First-principles data

scandium gallium silicide Sc4Ga5Si3 (#8) | MS-PBEl (remark: doubtful: it includes the strain energy of another functional's geometry) | ΔE_mix vs. Cmcm ScSi2 and Cmcm ScGa2: 41.42 meV atom⁻¹